Simulation summary

Calculations on the As dopant in GaN with VASP (PBE+U) yield a trap energy ET − EV of 0.2697 eV, an Eem of 2.80 eV and a radiative capture coefficient for electrons of 7.06 10⁻¹³ cm³/s.